Computed values

formula & space group & system & theory & incompressibility [GPa] \\
\hline
AgCu2PTe4 & I-42m & - & WC & 60 \\
Y4SnAsS2 & P2/m & - & HSE06 hybrid DFT & 76 \\
Sn2Te5 & C2/m & - & PET-MAD-S 1.6 (machine-learned potential) & 15 \\
Zn2SiSe4 & Fd-3m & lattice fixed to that of Ni2SiSe4 & optPBE-vdW & 104 \\